Computed values

TiVMnFe (space group P4mm), (110) surface, 8.1 Å film by AM05 (remark: doubtful: it includes the strain energy of another functional's geometry) => γ_surf 3.22 J m-2
Y2AlGaO6 (yttrium aluminum gallium oxide) (space group R3, #146) by MACE-MPA-0 (machine-learned potential) => C44 80.12 GPa, highest phonon frequency at q = 0 for the cell used in the calculation 703.4 cm^-1, ν_VRH 0.237, longitudinal sound speed in the polycrystalline material 6.337 km s⁻¹, S-wave velocity of the polycrystalline material 3.720 km s⁻¹, θ_D from elastic constants 551.9 K
SnBiSbTe4 (space group R3m, #160), sheet, thickness 1 layer by DFT (LDA) => heat of formation -0.13 eV atom⁻¹
Sr3Ca3Hg4 intermetallic (space group Amm2, #38) by PBE+D3 (remark: doubtful: it includes the strain energy of another functional's geometry) => heat of formation -0.41 eV atom⁻¹
Si8CGe7 (space group Amm2, #38) by RPBE => heat of formation 0.14 eV atom⁻¹
4H-C(0001) slab, H-terminated 12.4 Å slab by DFT-PBEsol => CBM depth below vacuum 0.81 eV
ScNbC2 (scandium niobium carbide) (space group R-3m, #166) by DFT-PBEsol => DOS at E_F 0.161 states/eV per atom, Fermi-surface average of v_F 5.484 10⁵ m/s
MgYGa (space group P-62m), (10-10) surface, 18.5 Å film by DFT-r2SCAN (remark: doubtful: it includes the strain energy of another functional's geometry) => γ_surf 1.44 J m-2
ScIn3N4 (scandium indium nitride) (space group Pm-3m, #221), V_{N}^× defect (next to 6 In), 32 atoms per supercell by DFT-PBEsol => theoretical ε(lowest unoccupied) − ε(highest occupied) 0.000 eV
AgSe3 (silver selenide) (space group Im-3m, #229) by revPBE+D3(BJ) => K_0 82 GPa
Li5TlIn intermetallic (space group R3m, #160), (11-20)-oriented surface, 11.4 Å slab by DFT (LDA) => electron work function 3.74 eV
RuCoSi2 (ruthenium cobalt silicide), (100) film, about 9 Å thick, with platinum in place of the outermost ruthenium by DFT-PBE => average distance from each atom to its closest neighbor 2.329 angstrom, thickness excluding van der Waals radii 8.247 angstrom, separation between a replacement atom and the closest atom in the rest of the thin film 2.357 angstrom